Compound & Symmetry & Theory & Electron band mass [mₑ] \\
\hline
BaHgF4 & P4/mmm, tetragonal & r2SCAN meta-GGA & 0.54 \\